First-principles data

## coincidence interface of Ru(0001) with N-terminated TiN(111), matched at 16:13 surface cells, rotated by 13.9°, TiN strained by 0.3% and 0.3%
DFT (r2SCAN) results
remark: not checked against measurements; an idealized interface
work of separation on the Ru side of the interface, with the Ru interfacial layer left behind: 5.77 J m⁻²